Relaxed structures from a DFT study of these cases:
- an O vacancy with added 2 H near the interface of orthorhombic Hf0.5Zr0.5O2(100) on amorphous SiO2
- an O vacancy near the interface of orthorhombic Hf0.5Zr0.5O2(100) on amorphous SiO2

They can include metastable forms and reference structures, such as a clean host or a free molecule. Learned potentials proposed many of the starting structures, and made any amorphous part.

A periodic cell (H2Hf25O173Si37Zr25, charge +1, net moment 1 μB), relaxed in r2SCAN:
262
Lattice="11.3069 0 0 0.0483 11.343 0 0 0 25.8547" pbc="T T T"
O 9.672 8.035 0.012
O 11.185 10.317 0.036
O 6.748 1.06 0.151
O 2.842 6.031 0.247
O 4.936 7.656 0.243
O 9.313 1.895 0.269
O 7.251 8.848 0.25
O 4.851 4.071 0.396
O 0.284 6.778 0.363
O 2.44 10.952 0.39
Zr 2.443 1.89 0.937
Zr 9.127 4.13 0.883
Hf 1.048 4.955 0.884
Hf 3.545 9.342 1.09
Zr 4.68 5.816 1.22
Zr 11.306 8.647 1.18
Zr 6.863 10.701 1.272
Hf 10.489 0.65 1.441
Hf 5.931 2.761 1.372
Hf 8.241 7.426 1.408
O 8.822 10.757 1.746
O 4.265 1.593 1.765
O 10.919 3.688 1.802
O 6.606 6.179 1.87
O 1.857 8.455 1.91
O 7.759 3.327 2.421
O 2.068 3.526 2.404
O 5.359 10.159 2.443
O 0.969 1.155 2.47
O 8.956 5.622 2.534
O 9.939 7.95 2.565
O 6.513 1.064 2.737
O 4.173 8.036 2.701
O 11.068 10.271 2.685
O 3.519 5.69 2.848
O 5.361 3.94 3.039
O 0.786 6.109 2.974
O 7.489 8.691 2.96
O 3.03 10.751 3.037
O 9.811 1.631 3.126
Zr 4.621 0.568 3.623
Zr 0.277 2.895 3.622
Zr 7.192 5.027 3.581
Zr 2.444 7.383 3.657
Zr 9.295 9.731 3.723
H 4.996 6.267 3.813
Hf 7.977 1.811 4.042
Hf 10.357 6.32 4.004
Hf 5.648 8.727 3.983
Hf 1.278 10.929 3.994
Hf 3.437 4.072 4.066
O 3.456 1.993 4.449
O 5.748 6.468 4.414
O 10.296 4.266 4.501
O 1.267 8.831 4.521
O 8.091 11.116 4.527
O 0.511 1.323 5.04
O 7.316 3.57 5.07
O 9.602 8.122 5.055
O 5.058 10.405 5.056
O 1.668 3.592 5.232
O 2.761 5.855 5.209
O 8.407 5.887 5.182
O 6.19 1.327 5.335
O 3.997 8.109 5.277
O 10.724 10.414 5.271
O 6.98 8.844 5.639
O 4.654 4.233 5.746
O 0.173 6.532 5.728
O 2.453 11.089 5.745
O 9.171 2.037 5.78
Zr 2.297 1.818 6.315
Zr 9.081 4.118 6.311
Zr 0.095 8.666 6.29
Zr 6.849 10.931 6.32
Zr 4.526 6.317 6.408
Hf 10.368 0.65 6.628
Hf 8.184 7.513 6.57
Hf 3.643 9.685 6.632
Hf 5.856 2.895 6.7
Hf 1.349 5.153 6.702
H 6.471 6.473 7.001
O 1.934 8.541 7.139
O 4.133 1.713 7.177
O 10.917 4.006 7.176
O 8.689 10.83 7.166
O 0.822 1.144 7.623
O 9.917 7.969 7.654
O 5.404 10.227 7.667
O 7.644 3.418 7.753
O 3.133 5.642 7.788
O 8.662 5.754 7.805
O 11.043 10.234 7.84
O 1.972 3.397 7.95
O 4.258 7.979 7.892
O 6.531 1.152 7.985
O 7.513 8.572 8.301
O 9.763 1.737 8.445
O 0.73 6.272 8.369
O 3.057 10.812 8.4
O 5.204 3.846 8.487
Zr 2.488 7.447 8.935
Zr 9.217 9.76 8.908
Zr 4.737 0.659 8.988
Zr 0.158 2.889 8.98
Zr 6.902 5.17 8.951
Hf 10.171 6.427 9.192
Hf 1.214 10.845 9.177
Hf 5.701 8.718 9.289
Hf 7.928 1.929 9.379
Hf 3.389 4.032 9.407
O 5.658 6.586 9.604
O 1.188 8.788 9.66
O 10.261 4.362 9.807
O 3.49 1.958 10.014
O 8.26 11.278 9.969
O 0.605 1.225 10.146
O 9.593 8.168 10.236
O 2.694 5.84 10.308
O 5.149 10.47 10.261
O 7.281 3.714 10.439
O 8.401 5.989 10.414
O 10.697 10.396 10.386
O 6.172 1.465 10.649
O 3.896 8.211 10.554
O 1.575 3.56 10.651
O 7.017 8.952 10.925
O 11.276 6.551 11.026
O 4.645 4.311 11.08
O 9.15 2.217 11.165
O 2.235 10.84 11.154
Zr 9.029 4.299 11.524
Zr 4.428 6.413 11.476
Zr 0.125 8.678 11.471
Zr 2.159 1.555 11.563
Hf 10 0.428 11.703
Zr 6.732 10.965 11.7
Hf 8.235 7.577 11.844
Hf 1.215 5.294 11.889
O 6.37 6.42 12.138
Hf 5.891 3.052 12.151
O 1.83 8.213 12.283
Hf 3.347 9.514 12.339
O 10.853 4.007 12.536
O 8.463 11.113 12.6
O 0.254 1.496 12.656
O 3.006 5.815 12.875
O 9.882 8.203 12.899
O 3.471 0.99 12.99
O 8.763 5.832 13.012
O 10.978 10.341 12.972
O 5.164 10.393 13.11
O 6.086 1.272 13.163
O 4.601 7.771 13.195
O 1.885 3.288 13.29
O 7.439 3.832 13.251
Si 0.269 2.894 13.45
O 7.28 8.328 13.523
O 4.521 3.424 13.606
Si 6.098 7.276 13.569
Si 4.794 0.507 13.812
O 0.789 5.868 13.808
Si 10.329 9.291 14.046
Si 7.799 5.179 14.171
O 2.684 9.865 14.185
Si 3.148 3.508 14.418
Si 2.269 6.125 14.365
O 6.471 6.055 14.61
O 0.3 8.711 14.832
O 11.044 2.712 14.912
O 2.87 4.881 15.214
O 2.539 7.449 15.221
Si 1.866 8.928 15.204
O 9.197 9.611 15.153
O 4.757 0.669 15.434
O 2.84 2.334 15.494
O 8.674 4.999 15.508
O 0.359 0.292 15.998
Si 11.057 1.765 16.225
Si 4.086 1.825 16.391
O 9.517 7.357 16.461
O 9.497 1.569 16.597
O 5.023 3.161 16.551
Si 9.4 5.772 16.749
Si 9.208 8.945 16.651
O 1.785 9.546 16.714
O 10.788 4.996 17.068
Si 0.55 10.49 17.166
O 7.474 3.079 17.294
O 0.527 2.616 17.359
O 10.451 9.682 17.411
O 7.785 9.139 17.452
Si 8.663 2.16 17.846
Si 6.022 3.587 17.755
O 3.667 1.379 17.894
Si 11.049 3.798 18.146
O 8.623 5.583 18.137
O 6.086 5.16 18.167
O 0.878 11.3 18.529
O 8.026 0.926 18.656
O 9.69 3.082 18.709
Si 7.064 8.912 18.919
Si 7.324 5.81 19.032
O 5.561 2.743 19.053
O 5.446 9.053 19.196
O 7.294 7.38 19.339
Si 4.256 1.84 19.352
O 0.608 4.322 19.377
O 1.224 6.903 19.707
O 7.769 9.963 19.928
Si 8.414 0.074 19.968
Si 0.284 10.944 19.989
O 0.489 9.365 20.142
O 10.041 11.277 20.064
O 4.73 0.536 20.155
O 3.285 2.658 20.381
Si 1.128 5.436 20.39
O 3.048 8.746 20.374
O 7.468 5.058 20.45
Si 1.525 8.237 20.583
Si 4.652 8.789 20.607
O 2.608 5.102 20.911
O 0.956 0.443 21.146
O 7.955 0.92 21.242
O 5.061 4.389 21.175
Si 3.557 3.914 21.402
O 5.114 7.431 21.373
Si 4.681 0.154 21.731
Si 6.554 4.622 21.706
O 0.181 5.52 21.71
O 5.024 9.921 21.713
O 1.135 7.923 22.133
O 7.159 3.258 22.3
O 3.25 0.442 22.362
Si 7.217 1.66 22.433
Si 1.678 0.664 22.552
O 5.745 1.016 22.589
O 6.455 5.771 22.852
Si 0.464 6.629 22.859
Si 5.418 7.018 22.91
O 3.38 3.678 23.005
O 1.381 2.147 23.137
O 4.063 6.666 23.721
O 10.402 6.835 23.689
O 1.232 10.941 23.683
O 8.103 1.401 23.773
O 6.13 8.226 23.753
O 1.583 6.202 23.94
Si 2.507 2.859 24.096
Si 2.799 6.955 24.721
O 3.3 1.746 24.948
O 2.625 8.485 25.213
Si 7.934 1.903 25.269
Si 10.164 6.488 25.263
Si 5.862 8.688 25.258
Si 1.144 11.14 25.264
O 1.873 3.613 25.443
O 10.661 4.809 25.462
O 7.433 3.406 25.638
O 5.189 10.109 25.664
O 0.605 1.268 25.794
O 8.625 5.935 25.8

A periodic cell (H2Hf25O173Si37Zr25, charge +1, net moment 1 μB), relaxed in r2SCAN:
262
Lattice="11.3069 0 0 0.0483 11.343 0 0 0 25.8547" pbc="T T T"
O 9.69 7.999 0.001
O 11.197 10.275 0.029
O 6.734 1.069 0.147
O 2.869 6.005 0.169
O 4.935 7.66 0.241
O 9.311 1.867 0.272
O 0.334 6.769 0.314
O 7.259 8.834 0.273
O 4.882 4.108 0.397
O 2.456 10.919 0.374
Zr 2.442 1.842 0.934
Zr 9.126 4.114 0.915
Hf 1.088 4.958 0.913
Hf 3.563 9.303 1.076
Zr 11.323 8.603 1.17
Hf 5.926 2.774 1.35
Zr 4.654 5.837 1.277
Zr 6.844 10.704 1.264
Hf 10.487 0.606 1.421
Hf 8.252 7.403 1.401
O 8.81 10.725 1.742
O 4.272 1.585 1.773
O 10.925 3.668 1.806
O 6.597 6.208 1.877
O 1.884 8.429 1.897
O 7.713 3.319 2.417
O 2.042 3.424 2.418
O 5.367 10.088 2.439
O 0.963 1.087 2.454
O 9.946 7.926 2.546
O 8.925 5.603 2.554
O 6.509 1.028 2.732
O 3.265 5.601 2.686
O 4.202 7.928 2.695
O 11.068 10.234 2.677
O 0.741 6.102 2.926
O 5.314 4.019 3.008
O 7.519 8.638 3.015
O 3.043 10.707 3.026
O 9.808 1.602 3.104
Zr 4.628 0.517 3.618
Zr 0.279 2.845 3.6
Zr 7.099 5.099 3.613
Zr 2.457 7.326 3.633
Zr 9.294 9.709 3.704
Hf 7.972 1.809 4.007
Hf 3.425 4.067 4.001
Hf 10.349 6.292 3.98
Hf 5.676 8.602 3.994
Hf 1.287 10.881 3.974
O 3.478 1.968 4.43
O 10.342 4.231 4.494
O 1.263 8.791 4.502
O 8.095 11.095 4.536
O 5.918 6.531 4.571
O 0.529 1.273 5.026
O 7.337 3.554 5.046
O 9.604 8.091 5.03
O 2.752 5.81 5.138
O 5.091 10.352 5.069
O 1.682 3.553 5.227
O 8.497 5.84 5.163
O 6.189 1.332 5.316
O 3.989 8.072 5.291
O 10.724 10.379 5.27
O 4.646 4.218 5.699
O 0.188 6.513 5.718
O 2.497 11.062 5.727
O 9.189 2.002 5.754
O 6.971 8.831 5.762
Zr 2.334 1.802 6.277
Zr 9.112 4.09 6.265
Zr 4.657 6.277 6.253
Zr 0.095 8.625 6.254
Zr 6.862 10.952 6.295
Hf 8.166 7.403 6.492
Hf 10.403 0.642 6.596
Hf 3.683 9.672 6.621
Hf 5.909 2.947 6.668
Hf 1.393 5.126 6.657
O 1.955 8.557 7.12
O 4.155 1.737 7.18
O 10.953 3.972 7.161
O 8.688 10.806 7.189
O 0.862 1.137 7.594
O 9.859 8 7.637
O 3.184 5.65 7.736
O 5.457 10.242 7.74
O 7.76 3.332 7.782
O 8.766 5.729 7.764
O 11.101 10.231 7.816
O 4.299 7.975 7.922
O 6.555 1.166 7.975
O 2.001 3.402 7.951
O 0.747 6.285 8.328
O 7.481 8.461 8.421
O 3.113 10.813 8.396
O 9.817 1.674 8.454
O 5.236 3.865 8.471
Zr 6.98 5.101 8.75
H 5.144 6.62 8.789
Zr 0.17 2.9 8.949
Zr 2.463 7.45 8.871
Zr 9.342 9.84 8.89
Zr 4.762 0.742 8.96
H 7.785 7.855 9.115
Hf 10.203 6.455 9.17
Hf 1.268 10.866 9.153
Hf 7.962 1.93 9.383
Hf 3.399 4.073 9.384
Hf 5.539 8.895 9.401
O 5.621 6.592 9.646
O 1.188 8.791 9.643
O 10.281 4.399 9.795
O 3.537 2.008 10.041
O 8.296 11.269 10.011
O 0.693 1.256 10.105
O 9.569 8.225 10.215
O 2.693 5.88 10.293
O 8.389 6.052 10.346
O 10.748 10.444 10.367
O 5.058 10.589 10.365
O 7.295 3.719 10.46
O 6.215 1.485 10.636
O 1.59 3.592 10.643
O 3.894 8.261 10.567
O 6.955 8.98 10.921
O 11.284 6.596 11.013
O 9.201 2.241 11.137
O 4.629 4.363 11.089
O 2.204 10.848 11.145
Zr 2.17 1.579 11.548
Zr 9.009 4.333 11.475
Zr 4.354 6.442 11.541
Zr 0.164 8.717 11.47
Hf 9.982 0.443 11.694
Zr 6.74 11.009 11.735
Hf 8.23 7.602 11.841
Hf 1.181 5.299 11.876
Hf 5.89 3.089 12.103
O 6.33 6.481 12.103
O 1.857 8.269 12.293
Hf 3.344 9.622 12.398
O 10.837 4.021 12.514
O 0.247 1.506 12.612
O 8.461 11.165 12.644
O 2.953 5.822 12.894
O 9.886 8.223 12.875
O 3.444 0.859 12.986
O 8.733 5.859 12.97
O 10.974 10.356 12.959
O 6.054 1.304 13.134
O 7.42 3.853 13.241
O 4.575 7.793 13.237
O 5.222 10.386 13.175
O 1.865 3.272 13.281
Si 0.243 2.895 13.419
O 7.282 8.35 13.51
O 4.476 3.395 13.569
Si 6.087 7.311 13.559
Si 4.803 0.513 13.829
O 0.741 5.871 13.804
Si 10.32 9.307 14.034
Si 7.788 5.197 14.148
O 2.679 9.871 14.245
Si 3.125 3.5 14.41
Si 2.212 6.12 14.387
O 6.463 6.078 14.581
O 0.283 8.723 14.826
O 11 2.7 14.871
O 9.18 9.627 15.13
O 2.831 4.869 15.211
Si 1.84 8.926 15.238
O 2.49 7.436 15.251
O 4.772 0.693 15.444
O 2.834 2.324 15.486
O 8.675 5.025 15.475
O 0.34 0.297 15.973
Si 11.04 1.773 16.198
Si 4.08 1.84 16.398
O 9.498 7.38 16.446
O 9.487 1.579 16.591
O 5.013 3.178 16.551
Si 9.179 8.967 16.632
Si 9.393 5.793 16.728
O 1.738 9.546 16.744
O 10.788 5.027 17.039
Si 0.509 10.515 17.165
O 0.527 2.645 17.302
O 7.47 3.082 17.302
O 7.749 9.157 17.416
O 10.408 9.713 17.402
Si 8.673 2.177 17.849
Si 6.017 3.594 17.756
O 3.658 1.395 17.899
Si 11.065 3.823 18.11
O 8.613 5.582 18.108
O 6.077 5.168 18.157
O 0.767 0.022 18.508
O 8.061 0.94 18.671
O 9.712 3.108 18.688
Si 7.051 8.922 18.894
Si 7.32 5.819 19.014
O 5.556 2.749 19.052
O 5.439 9.063 19.184
O 0.648 4.341 19.326
O 7.297 7.391 19.301
Si 4.252 1.847 19.361
O 1.27 6.912 19.684
O 7.772 9.961 19.899
Si 8.421 0.067 19.977
Si 0.288 10.959 19.983
O 0.544 9.383 20.06
O 10.041 11.249 20.122
O 4.726 0.536 20.151
O 3.289 2.658 20.399
O 7.467 5.067 20.43
Si 1.153 5.443 20.362
O 3.073 8.745 20.423
Si 1.539 8.247 20.568
Si 4.68 8.799 20.616
O 2.622 5.102 20.91
O 0.977 0.446 21.137
O 7.934 0.895 21.25
O 5.073 4.38 21.194
Si 3.565 3.917 21.42
O 5.18 7.444 21.358
Si 4.692 0.16 21.731
Si 6.573 4.623 21.699
O 0.18 5.528 21.66
O 5.073 9.934 21.711
O 1.065 7.951 22.096
O 7.199 3.262 22.279
O 3.256 0.41 22.366
Si 7.218 1.666 22.433
Si 1.688 0.651 22.553
O 5.73 1.058 22.584
O 6.489 5.771 22.845
Si 0.45 6.629 22.823
Si 5.459 7.023 22.899
O 3.378 3.683 23.021
O 1.398 2.131 23.146
O 4.084 6.688 23.671
O 10.395 6.784 23.674
O 1.231 10.917 23.668
O 8.099 1.393 23.773
O 6.172 8.218 23.761
O 1.605 6.215 23.865
Si 2.518 2.849 24.112
Si 2.815 6.949 24.672
O 3.323 1.734 24.951
O 2.64 8.476 25.186
Si 7.936 1.898 25.269
Si 10.185 6.452 25.258
Si 5.881 8.678 25.262
Si 1.153 11.1 25.253
O 1.879 3.582 25.468
O 10.682 4.793 25.496
O 7.447 3.402 25.631
O 5.213 10.107 25.651
O 0.608 1.227 25.78
O 8.639 5.908 25.811

A periodic cell (H2Hf25O173Si37Zr25, charge +1, net moment 1 μB), relaxed in r2SCAN:
262
Lattice="11.3069 0 0 0.0483 11.343 0 0 0 25.8547" pbc="T T T"
O 11.201 10.275 0.023
O 6.734 1.069 0.147
O 2.87 6.007 0.174
O 4.933 7.661 0.233
O 9.311 1.87 0.272
O 0.336 6.765 0.314
O 7.26 8.83 0.266
O 4.876 4.107 0.419
O 2.458 10.919 0.373
Zr 2.443 1.845 0.933
Zr 9.124 4.114 0.916
Hf 1.089 4.957 0.915
Hf 3.561 9.301 1.077
Zr 11.333 8.601 1.164
Zr 4.651 5.846 1.283
Zr 6.841 10.698 1.259
Hf 10.488 0.605 1.415
Hf 5.928 2.77 1.355
Hf 8.255 7.399 1.395
O 8.809 10.726 1.734
O 4.273 1.576 1.767
O 10.929 3.668 1.805
O 6.598 6.201 1.872
O 1.888 8.421 1.904
O 0.964 1.087 2.448
O 7.714 3.315 2.415
O 2.052 3.424 2.429
O 5.364 10.078 2.431
O 9.954 7.919 2.534
O 8.923 5.602 2.557
O 6.509 1.023 2.731
O 3.277 5.595 2.704
O 4.207 7.915 2.685
O 11.064 10.232 2.669
O 0.749 6.088 2.933
O 5.318 3.997 3.038
O 7.521 8.636 3.003
O 3.041 10.701 3.017
O 9.812 1.603 3.1
Zr 4.622 0.508 3.604
Zr 0.288 2.85 3.594
Zr 7.086 5.107 3.622
Zr 2.478 7.318 3.654
Zr 9.288 9.699 3.693
Hf 7.98 1.81 3.991
Hf 3.442 4.072 4.029
Hf 10.354 6.281 3.973
Hf 5.673 8.582 3.995
Hf 1.283 10.873 3.962
O 3.484 1.966 4.435
O 10.339 4.219 4.496
O 1.267 8.789 4.495
O 8.11 11.103 4.526
O 5.911 6.516 4.569
O 0.52 1.272 5.017
O 7.322 3.55 5.048
O 9.611 8.076 5.01
O 5.094 10.351 5.053
O 1.685 3.549 5.234
O 2.786 5.806 5.166
O 8.505 5.82 5.185
O 6.194 1.318 5.302
O 3.988 8.082 5.276
O 10.722 10.373 5.259
O 0.199 6.505 5.713
O 7.003 8.851 5.737
O 2.482 11.059 5.716
O 9.17 2.01 5.76
O 4.648 4.195 5.774
Zr 0.092 8.618 6.243
Zr 2.329 1.785 6.273
Zr 9.108 4.084 6.278
Zr 6.864 10.924 6.282
Zr 4.699 6.283 6.365
Hf 8.163 7.397 6.486
Hf 10.396 0.633 6.566
Hf 5.912 2.879 6.619
Hf 1.399 5.125 6.649
Hf 3.678 9.655 6.594
O 1.934 8.544 7.116
O 4.156 1.701 7.158
O 10.94 3.982 7.154
O 8.688 10.811 7.18
O 0.832 1.136 7.586
O 9.872 7.999 7.631
O 5.453 10.2 7.709
O 7.644 3.426 7.756
O 3.183 5.596 7.79
O 8.746 5.746 7.796
O 11.091 10.24 7.81
O 1.963 3.383 7.95
O 4.251 7.972 7.881
O 6.54 1.163 7.971
O 0.75 6.266 8.334
O 9.77 1.718 8.42
O 7.513 8.454 8.418
O 3.089 10.8 8.377
O 5.216 3.724 8.607
Zr 6.929 5.276 8.819
Zr 0.126 2.892 8.938
Zr 2.469 7.446 8.868
Zr 9.338 9.849 8.881
Zr 4.73 0.666 8.95
H 7.856 7.903 9.141
Hf 1.252 10.867 9.146
Hf 10.208 6.461 9.168
Hf 5.545 8.753 9.347
Hf 7.948 1.949 9.359
H 5.553 3.245 9.385
Hf 3.228 4.097 9.432
O 5.643 6.609 9.645
O 1.182 8.794 9.64
O 10.261 4.398 9.789
O 3.485 1.978 9.998
O 8.282 11.294 9.982
O 0.655 1.255 10.1
O 9.566 8.236 10.21
O 2.647 5.891 10.326
O 5.076 10.515 10.315
O 7.263 3.749 10.421
O 8.4 6.075 10.379
O 10.735 10.454 10.364
O 3.864 8.234 10.55
O 6.163 1.508 10.607
O 1.56 3.606 10.64
O 6.962 8.961 10.924
O 11.259 6.602 11.021
O 9.164 2.252 11.13
O 4.6 4.31 11.061
O 2.223 10.848 11.144
Zr 2.166 1.562 11.542
Zr 9 4.346 11.475
Zr 4.431 6.418 11.465
Zr 0.145 8.724 11.46
Hf 9.971 0.455 11.69
Zr 6.721 10.991 11.685
Hf 1.183 5.345 11.908
Hf 8.234 7.615 11.864
Hf 5.886 3.094 12.161
O 6.364 6.419 12.153
O 1.828 8.255 12.293
Hf 3.356 9.554 12.35
O 10.837 4.046 12.517
O 0.242 1.53 12.605
O 8.443 11.143 12.604
O 2.992 5.842 12.878
O 9.892 8.236 12.887
O 3.465 0.978 12.981
O 8.756 5.862 12.99
O 10.968 10.378 12.955
O 6.072 1.303 13.132
O 5.187 10.409 13.127
O 7.438 3.858 13.25
O 4.599 7.794 13.18
O 1.871 3.311 13.278
Si 0.25 2.918 13.415
O 7.272 8.342 13.528
O 4.506 3.45 13.6
Si 6.089 7.288 13.572
Si 4.796 0.526 13.81
O 0.776 5.912 13.819
Si 10.335 9.325 14.038
Si 7.806 5.206 14.164
O 2.698 9.893 14.194
Si 3.13 3.532 14.413
Si 2.264 6.155 14.37
O 6.476 6.077 14.62
O 0.309 8.75 14.819
O 11.015 2.716 14.87
O 9.197 9.636 15.138
O 2.852 4.902 15.214
O 2.541 7.477 15.226
Si 1.871 8.959 15.21
O 4.767 0.703 15.427
O 2.841 2.352 15.483
O 8.694 5.024 15.489
O 0.351 0.309 15.969
Si 11.049 1.783 16.194
Si 4.088 1.854 16.388
O 9.52 7.383 16.448
O 5.028 3.186 16.546
O 9.495 1.589 16.584
Si 9.205 8.97 16.639
Si 9.412 5.798 16.738
O 1.78 9.579 16.717
O 10.804 5.031 17.052
Si 0.54 10.525 17.156
O 0.536 2.646 17.304
O 7.481 3.093 17.299
O 7.779 9.161 17.43
O 10.445 9.711 17.396
Si 8.679 2.182 17.844
Si 6.027 3.604 17.754
O 3.666 1.405 17.888
Si 11.075 3.822 18.117
O 8.629 5.593 18.119
O 6.091 5.177 18.159
O 0.803 0.017 18.506
O 8.061 0.945 18.662
O 9.719 3.107 18.689
Si 7.067 8.927 18.902
O 5.563 2.757 19.048
Si 7.333 5.825 19.021
O 5.452 9.062 19.18
O 0.66 4.329 19.335
O 7.313 7.397 19.316
Si 4.258 1.854 19.352
O 1.264 6.907 19.681
O 7.774 9.975 19.909
Si 8.431 0.079 19.97
Si 0.301 10.96 19.975
O 4.731 0.541 20.14
O 0.544 9.382 20.067
O 10.054 11.258 20.087
O 3.294 2.664 20.39
O 7.474 5.068 20.434
Si 1.158 5.441 20.364
O 3.075 8.737 20.402
Si 1.541 8.242 20.564
Si 4.68 8.796 20.605
O 2.63 5.108 20.911
O 0.978 0.446 21.136
O 7.966 0.916 21.245
O 5.079 4.38 21.192
Si 3.57 3.919 21.417
O 5.178 7.443 21.353
Si 4.695 0.162 21.719
Si 6.577 4.625 21.702
O 0.185 5.522 21.662
O 5.062 9.934 21.701
O 1.078 7.943 22.095
O 7.2 3.265 22.287
O 3.264 0.43 22.357
Si 7.231 1.668 22.43
Si 1.694 0.656 22.55
O 5.748 1.046 22.569
O 6.489 5.775 22.845
Si 0.456 6.624 22.823
Si 5.456 7.025 22.895
O 3.381 3.682 23.017
O 1.398 2.134 23.145
O 4.082 6.691 23.669
O 10.4 6.781 23.672
O 1.245 10.919 23.665
O 8.103 1.393 23.774
O 6.168 8.223 23.753
O 1.607 6.209 23.869
Si 2.519 2.851 24.11
Si 2.815 6.948 24.674
O 3.323 1.735 24.949
O 2.633 8.474 25.187
Si 1.158 11.1 25.249
Si 7.935 1.899 25.269
Si 10.188 6.449 25.256
Si 5.88 8.678 25.256
O 1.882 3.584 25.468
O 10.683 4.791 25.497
O 7.444 3.403 25.632
O 5.214 10.107 25.646
O 0.61 1.227 25.776
O 8.641 5.904 25.807
O 9.694 7.997 25.85
